Computed values

Crystal	Space group	Method	Atomic volume [Å³/atom]
PbHgSSe	Pmm2	DFT (PBE)	28.2